We ran rev-vdW-DF2 on SiHI₂ adsorbate on Ni-terminated δ-Ni₂Si(100) (lattice axes b < a < c) (remark: some starts fell apart, so it may be short-lived) and found that its nearest surface Ni distance from adsorbate I is 2.51 Å, its nearest surface Ni distance from adsorbate Si is 2.26 Å, its maximum I-Si bond length within the adsorbate is 2.79 Å and its intra-adsorbate Si–H bond length is 1.49 Å.
When SiF₃I* on NiSi(010) (Ni/Si termination, cell with b < a < c) is calculated with rev-vdW-DF2, the nearest surface Ni distance from adsorbate I is 2.83 Å, the intra-adsorbate F–Si bond length is 1.58 Å and the intra-adsorbate Si–I bond length is 2.44 Å.